| Compound | Symmetry | System | Method | Remark | Result |
|---|---|---|---|---|---|
| silicon carbide | F-43m, #216 | substitutional S on the C sublattice at an anti-phase boundary on (110), with an in-plane translation away from the ideal structure, q = 0 | r2SCAN meta-GGA | not checked against measurements; the reference site may not be converged; the charge may not stay on the guest | ΔE_seg (site adjacent to the fault plane, nearest position, negative = segregation favored) -0.394 eV |
| ruthenium | P6₃/mmc, #194 | interstitial oxygen atom at an I₂-type stacking fault on (0001) | PBEsol on r2SCAN geometries | not checked against measurements | E_seg at the most favorable fault site, negative for attraction to the fault -1.094 eV |
| gallium arsenide | F-43m, #216 | Cu occupying an interstitial site at an APB on the (110) plane, with an in-plane translation away from the ideal structure, q = +1 | r2SCAN (VASP) | not checked against measurements | E_seg at the most favorable fault site, negative for attraction to the fault -0.116 eV |
| substitutional Mo at the Co site 0.9 Å below the Co/Si-terminated CoSi(100) surface | - | - | r2SCAN+rVV10 on rescaled rev-vdW-DF2 geometries | the same calculation in rev-vdW-DF2 missed its lab check on pure metals; the slab may have a lower magnetic state | E_segr from a like site at 4.3 Å depth to this site (negative if exothermic) -1.05 eV |
| gallium nitride | P6₃mc, #186 | substitutional Sn on the Ga site at the (11-20) prismatic stacking fault, 1/2[1-101] shift, net charge +1 in units of the elementary charge | r2SCAN meta-GGA | not checked against measurements | ΔE_seg (site adjacent to the fault plane, nearest position, negative = segregation favored) -0.038 eV |
| germanium | Fd-3m, #227 | phosphorus at a substitutional germanium site at the extrinsic stacking fault on the (111) plane, 0 charge state, its own carrier present, heavy-doping regime | PBEsol on rescaled r2SCAN geometries (VASP) | not checked against measurements | ΔE_seg (site adjacent to the fault plane, nearest position, negative = segregation favored) -0.004 eV; segregation energy at the lowest-energy site near the fault (negative = bound) -0.026 eV |
| aluminum nitride | P6₃mc, #186 | Sb_Al at the inversion domain boundary with the IDB* structure on the (10-10) plane, q = 0 | HSE06 on r2SCAN geometries | not checked against measurements | ΔE_seg (site adjacent to the fault plane, nearest position, negative = segregation favored) -0.061 eV |
| copper | Fm-3m, #225 | Mo replacing Cu at the peak of the γ-surface path for a 1/2[1-10] displacement on (110) | RPBE on r2SCAN geometries | not checked against measurements | ΔE_seg (site adjacent to the fault plane, nearest position, negative = segregation favored) 0.141 eV; segregation energy at the lowest-energy site near the fault (negative = bound) -0.043 eV |
| InP | F-43m | As on In's site at the antiphase boundary on (110), after sliding sideways from the ideal structure, charge 0 | PBEsol on r2SCAN geometries | not checked against measurements | ΔE_seg (site adjacent to the fault plane, nearest position, negative = segregation favored) -0.508 eV |